Calculated properties

The (11-20) surface of HfZrN (P3m1) (8.1 Å film) was studied in PBEsol, where its specific surface energy equals 2.25 J/m². Mo2Mn3Co (R-3m) was studied in LDA (VWN), where its DOS near E<sub>F</sub> (about ±0.4 eV) equals 1.214 states/eV per atom. The (110) face of Cd<sub>2</sub>SPo (I-42d, #122) (d<sub>slab</sub> = 8.9 Å) was studied in HSE06, where its nearest-neighbor distance averaged over all atoms equals 2.602 Å, its distance between the top and bottom atomic planes of the slab equals 7.367 Å and its shortest interatomic distance equals 2.480 Å. yttrium gallium selenide (Y<sub>2</sub>Ga<sub>2</sub>Se) (C2/m, #12) was studied in PBEsol, where its calculated VBM–CBM gap equals 0.00 eV.